- Ag4Mn3Te8 (R-3m), Bi substituting for Mn, 1 in 6: LDA D(E) averaged from about 0.4 eV below to about 0.4 eV above E_F 0.491 states/eV per atom, spin polarization near E_F 39.39 %, net spin magnetic moment per cell 17.98 μB, maximum local spin moment 4.168 μB
- AuIn2 (Fm-3m): r2SCAN D(E) averaged from about 0.4 eV below to about 0.4 eV above E_F 0.306 states/eV per atom
- BaMgAl2 (C2/m): PBEsol D(E) averaged from about 0.4 eV below to about 0.4 eV above E_F 0.714 states/eV per atom, polycrystalline shear modulus in the Voigt-Reuss-Hill approximation 18.97 GPa, Hill-averaged Young's modulus 48.32 GPa, Hill-averaged Poisson ratio 0.274, longitudinal sound velocity v_l (polycrystalline) 4.420 km s⁻¹, transverse acoustic velocity v_T in polycrystalline form 2.467 km s⁻¹
- SnGa3Au4Ba2 (P-4m2, tetragonal), neutral V(Au) defect (site 3 of 3), 30-atom cell: HSE06 D(E) averaged from about 0.4 eV below to about 0.4 eV above E_F 0.429 states/eV per atom